Computed values

With DFT (LDA), we obtain for a Hg_Ga center in cubic GaCu2Zr [#225] (substitution level 1/8) (remark: doubtful: it includes the strain energy of another functional's geometry) a substitution energy of 0.33 eV. With DFT-HSE06, we obtain for a Ta_Nb center (site 1 of 3) in trigonal V2Nb3C2N3 [#156] (substitution level 1/12) a substitution energy of -0.04 eV. With DFT-r2SCAN, we obtain for Ge substituting for Al in SrTiPt2Al [I-4m2] (1 in 5) a substitution energy of 0.46 eV. Calculations on a Zr_Sc center (next to 5 Cl and 1 Co) in rhombohedral CoSc7Cl12 [#148] (substitution level 1/14) with DFT-HSE06 yield a substitution energy of 0.76 eV. With PET-OMat-S (machine-learned potential), we obtain for a Cd_Al center (site 3 of 3) in tetragonal Al5Ir4Nb [#123] (substitution level 1/20) a substitution energy of 2.75 eV. Calculations on a S_O center in tetragonal Cu2La4O [#139] (substitution level 1/5) with vdW-DF-C09 (remark: doubtful: it includes the strain energy of another functional's geometry) yield a substitution energy of 3.20 eV. With DFT-r2SCAN, we obtain for Re substituting for Ti (11-fold site) in Ti [P6/mmm] (1 in 36) a substitution energy of -0.34 eV. Calculations on a La_Sr center in trigonal CaSrGe [#157] (substitution level 1/9) with r2SCAN+rVV10 yield a substitution energy of 0.24 eV. Calculations on a B_Ge center in orthorhombic ordered Sn0.5Ge0.5O2 [#65] (substitution level 1/8) with DFT-HSE06 (remark: doubtful: it includes the strain energy of another functional's geometry) yield a substitution energy of 3.03 eV. With DFT-PBEsol, we obtain for a Pb_Ta center in monoclinic Ta2Ti3C4 [#12] (substitution level 1/6) a substitution energy of 5.25 eV. With SG4, we obtain for an As_Ge center (site 1 of 5) in monoclinic Ge5Si7 [#6] (substitution level 1/10) (remark: doubtful: it includes the strain energy of another functional's geometry) a substitution energy of 0.50 eV. With DFT-PBEsol, we obtain for Bi substituting for Si in Zn2SnSiN4 [Pmn21] (1 in 4) a substitution energy of 6.45 eV.